Simulation summary

At the DFT (r2SCAN) level, the recoil ejection of Cl from the surface of hydrogen-terminated silicon (110) surface (one H per topmost atom) after uptake of 0.8 HCl per square nanometer (Cl atom 0.85 Å below the topmost atom, with 1 Cl-Si bond to the surface, recoil along the outward surface normal, 1.25 nm² cell, 0 K) shows a length of its Cl-Si bond to the surface (before the kick) of 2.09 Å and a Bader charge of the kicked Cl (before the kick) of -0.75 e.